Simulation summary

- Rb3Tl3CaCl8 (No. 166): r2SCAN+rVV10 shifted to the HSE06 gap ordinary index n_o at 589 nm (E ⊥ c) 1.76, RI at 589 nm (along c) 1.74